Computed values

r2SCAN run on MgBeSi₂As₄ [I-4, tetragonal] (remark: signs depend on the cell's orientation) finished: ionic contribution to the clamped EO tensor element r63 = -0.51 pm/V, ionic contribution to the clamped EO tensor element r41 = -0.65 pm/V, ionic contribution to the clamped EO tensor element r13 = 0.03 pm/V, ionic contribution to the clamped EO tensor element r51 = 0.07 pm/V